Ta2NbCN2 (Amm2), (010) surface, 9.2 Å film / GGA-PBEsol / DOS within ~0.2 eV of E_F: 0.502 states/eV per atom
HfVN₂ (P-6m2) / GGA-PBEsol / DOS within ~0.2 eV of E_F: 0.444 states/eV per atom / ⟨v_F⟩: 3.258 10⁵ m/s
ordered CrSe₀.₅Te₀.₅ (P4mm), 2D slab, 1-layer / rev-vdW-DF2 (remark: doubtful) / DOS within ~0.2 eV of E_F: 0.762 states/eV per atom / spin polarization P close to the Fermi level: 46.93 %
Ta2CSe (Imm2), (010) surface, 9.7 Å film / GGA-PBEsol / DOS within ~0.2 eV of E_F: 0.572 states/eV per atom
FeNiB₂ (Amm2), (010) facet, film thickness 5.8 Å / GGA-PBE / DOS within ~0.2 eV of E_F: 0.637 states/eV per atom / spin polarization P close to the Fermi level: -20.77 % / largest on-site spin moment: 2.006 μB
Zr₂Fe (I4/mcm), (101) facet, film thickness 10.4 Å / LDA / DOS within ~0.2 eV of E_F: 1.254 states/eV per atom
ZnSb₂ (Pa-3), (001) facet, film thickness 6.6 Å / r²SCAN+D4 (remark: doubtful) / DOS within ~0.2 eV of E_F: 0.252 states/eV per atom
NiAl3 (R-3m), (11-20) surface, 7.0 Å film / vdW-DF-cx / DOS within ~0.2 eV of E_F: 0.506 states/eV per atom
Ni₂Cu₃ (I4/mmm), (110) facet, film thickness 7.0 Å / GGA-PBEsol (remark: doubtful) / DOS within ~0.2 eV of E_F: 1.010 states/eV per atom
MgAg₂ (Cmcm), (001) facet, film thickness 4.8 Å / GGA-PBE / DOS within ~0.2 eV of E_F: 0.407 states/eV per atom
alpha-Bi₂Pd (C2/m), (001) facet, film thickness 16.8 Å / r²SCAN / DOS within ~0.2 eV of E_F: 0.482 states/eV per atom
AuSn₂Sb₂ (C2/c) / GGA-PBEsol / DOS within ~0.2 eV of E_F: 0.407 states/eV per atom
NiFe (R-3m), (11-20) facet, film thickness 5.0 Å / GGA-PBE / DOS within ~0.2 eV of E_F: 1.103 states/eV per atom / spin polarization P close to the Fermi level: -66.17 % / largest on-site spin moment: 2.979 μB
D023 hafnium trialuminide (I4/mmm), (100) facet, film thickness 6.0 Å / r²SCAN+rVV10 / DOS within ~0.2 eV of E_F: 0.589 states/eV per atom
barium monosilicide (Cmcm), (100) facet, film thickness 5.0 Å / PBE+D3 / DOS within ~0.2 eV of E_F: 1.163 states/eV per atom
HfZr₂CN₂ (Immm) / revPBE / DOS within ~0.2 eV of E_F: 0.270 states/eV per atom
hcp Ag (P63/mmc), (11-20) surface, 4.3 Å film / GGA-PBEsol (remark: doubtful) / DOS within ~0.2 eV of E_F: 0.243 states/eV per atom
Ru₃Co₄ (C2/m), (100) facet, film thickness 8.2 Å / r²SCAN / DOS within ~0.2 eV of E_F: 1.566 states/eV per atom
fluorite-type Al2Cu (Fm-3m) / GGA-PBEsol / DOS within ~0.2 eV of E_F: 0.285 states/eV per atom / ⟨v_F⟩: 11.46 10⁵ m/s
Hf₂Mo₂CN (Cmmm) / GGA-PBEsol / DOS within ~0.2 eV of E_F: 0.594 states/eV per atom
BaFe₂PAs (I4mm), (100) facet, film thickness 3.8 Å / GGA-PBEsol (remark: doubtful) / DOS within ~0.2 eV of E_F: 1.449 states/eV per atom
Ni2TlS2, (101) film, about 7 Å thick, with Te for the outermost S / GGA-PBEsol / DOS within ~0.2 eV of E_F: 1.015 states/eV per atom
MnP-type platinum monogermanide, (001) facet, film thickness 9.3 Å / GGA-PBE / DOS within ~0.2 eV of E_F: 0.460 states/eV per atom
TiSi (Cmmm) / LDA / DOS within ~0.2 eV of E_F: 0.541 states/eV per atom
HfTi₂N₂O (I4mm) / GGA-PBEsol / DOS within ~0.2 eV of E_F: 0.463 states/eV per atom / G_H: 134.4 GPa / Hill-averaged Young's modulus: 344.7 GPa / second-order elastic constant C11: 464.4 GPa / second-order elastic constant C12: 242.2 GPa / second-order elastic constant C13: 117.1 GPa
tetragonal lanthanum dicarbide (I4/mmm), (001) facet, film thickness 16.3 Å / WC / DOS within ~0.2 eV of E_F: 0.378 states/eV per atom
CaCoNiP2 (I-4m2), (100) surface, 5.7 Å film / GGA-PBEsol / DOS within ~0.2 eV of E_F: 0.709 states/eV per atom / largest on-site spin moment: 0.003 μB
delta′-niobium nitride (P6₃/mmc), (10-10) facet, film thickness 5.2 Å / GGA-PBEsol / DOS within ~0.2 eV of E_F: 0.756 states/eV per atom
ordered Ta₀.₂₅Nb₀.₇₅N (Imm2) / GGA-PBEsol / DOS within ~0.2 eV of E_F: 0.197 states/eV per atom
In, (111) film, about 8 Å thick, with Nb for the outermost In / r²SCAN (remark: doubtful) / DOS within ~0.2 eV of E_F: 1.301 states/eV per atom
CoNiSi₂ (Pmc2₁), (010) facet, film thickness 11.6 Å / GGA-PBE / DOS within ~0.2 eV of E_F: 0.505 states/eV per atom
CaCd3 (Pm-3m) / GGA-PBEsol / DOS within ~0.2 eV of E_F: 0.563 states/eV per atom